Simulation summary

RhSi (space group P213), freestanding (111) thin film (t = 0.54 nm), 8-atomic-layer slab, asymmetrically terminated, top ending in Rh and truncated 0.81 Å above the next Si layer, 300 K, J ∥ [1-21] by DFT (r2SCAN) (remark: not checked against measurements) → ballistic Landauer conductance per width 2.55 G₀/nm, area-normalized ballistic conductance 0.366 ×10¹⁵ S/m², ballistic conductance per unit area relative to bulk 3.70, ratio of electrical conductivity to that of the bulk for a common constant relaxation time 2.36